First-principles data

clean CoSi₂(111) surface with Si–Co–Si trilayer termination, Al atom (in C3H10AlN; bonded to H and N, and to Co and Si of the surface) of reacted AlH3(NMe3) (split into C3H11AlN (on Co and Si) and H (on Co)), at a coverage of 0.91/nm²; r2SCAN on r2SCAN+rVV10 geometries (remark: other products may be lower); Bader charge of Al (ground state) 2.09 e; Bader charge of Al (with the core hole, counting its charge) 1.32 e; adsorbate's gain of Bader electrons with the core hole (which overstates the charge transfer) 1.49